| Formula | Space group | Case | Theory | Remark | Result |
|---|---|---|---|---|---|
| amorphous In-Zn-O with In:Zn = 2:1 | - | Zn atom (bonded to 4 O at 1.98 to 2.02 Å), quenched structure 6, no defects | HSE06 on r2SCAN geometries | such values missed their lab check; a learned potential made the glass | ⁶⁷Zn quadrupolar coupling constant C_Q 21.2 MHz |
| *SiI3N(C(CH3)(NCH3))(CH3) → *SiI2N(C(CH3)(NCH3))(CH3) + *I on CoSi2(110) (Co/Si-term.) | - | - | optB88-vdW//rev-vdW-DF2 | not checked against measurements; a lower, chelated state may have been missed | reaction energy at infinite separation of the adsorbed species -2.17 eV |
| monoclinic ZrO2 | P21/c | Ca_Zr-Si_Zr, ground-state structure at each charge state q | HSE06 | not checked against measurements | change in defect formation energy at -1.5% volumetric strain under hydrostatic deformation, charge state -2, Fermi level at the VBM 160 meV; change in defect formation energy at +1.5% volumetric strain under hydrostatic deformation, charge state -2, Fermi level at the VBM -132 meV; strain-induced shift in formation energy under -2% in-plane biaxial strain on (001), q = -2, EF = E_VBM 272 meV; strain-induced shift in formation energy under +2% in-plane biaxial strain on (001), q = -2, EF = E_VBM -314 meV; formation energy relative to the unstrained crystal at -1% strain under [100] uniaxial stress, charge -2, Fermi energy at the valence band edge 170 meV; formation energy relative to the unstrained crystal at +1% strain under [100] uniaxial stress, charge -2, Fermi energy at the valence band edge -176 meV |
| Cu replacing Al at the coincidence interface of RhAl(110) with O-terminated α-quartz SiO2(0001) | - | 1.25 nm² of interface per solute atom, surface cell ratio 10:6, relative rotation 0°, residual SiO2 strain 0.9% / -1.1% | PBEsol | the same calculation in r2SCAN missed its lab check; an idealized interface, with no sites tried inside the SiO2; the partner has distorted; the conductor would break within itself first; the fracture surfaces are metastable; the bare oxygen-rich face may have a lower form | change in ideal work of separation per segregant atom, Rice-Wang thermodynamic model, segregant on the RhAl fracture surface (negative if embrittling) -1.09 eV |
| the reaction SiH3N(CH3)2* → SiH2N(CH3)2* + H* on Co/Si-terminated CoSi(100) precovered with 8.5 Cl per nm² | - | 1.17 nm² cell | harmonic transition-state theory on optB88-vdW//rev-vdW-DF2 | the same calculation in rev-vdW-DF2 missed its lab check on clean surfaces' barriers; the surface itself rearranges; the layer rearranges into a higher form than its reference, and a lower one may exist; any barrier to entering the layer is left out; may be too fast, as any rise to the separated fragments isn't counted | log10 of the reactive sticking probability at 300 °C, assuming no blocking by the layer -8.8 |
| antipolar orthorhombic (Pbca) Hf0.5Zr0.5O2 doped with 18.8 cat.% Tm, charge-compensated by oxygen vacancies on 4.69% of the O sites | - | fully relaxed, single Hf13Zr13Tm6O61 SQS | r2SCAN | not checked against measurements; the polar phase is strongly distorted; a more distorted form of the stress-free antipolar phase is lower | energy referenced to the polar Pca21 structure -1.2 meV per formula unit |
| wurtzite GaN | - | Ta_i center, N↑ − N↓ equivalent to 1 μB at q = +4 and 0 μB at q = +3, higher-lying local minimum at q = +3 | r2SCAN + one-dimensional multiphonon theory with HSE06 coupling | the same atoms are lower as another defect; the repulsion is overstated; such values missed their lab check badly, and real capture can be far faster | direct nonradiative multiphonon hole capture cross section at room temperature, initial charge state +3 5.6e-23 cm² |
| wurtzite GaN with Mg on 16.7% of the cation sites and Si on 16.7% of the cation sites | - | (0001) film at +2% biaxial strain, one quasi-random Ga32Mg8Si8N48 cell, uniform polarization reversal through the layered hexagonal structure | PBEsol | the same calculation in r2SCAN+rVV10 missed its lab check; real films switch at far lower fields | intrinsic coercive field from the maximum slope of the switching path, forward 33.3 MV/cm; Ec (intrinsic, max. path slope, backward) 33.5 MV/cm |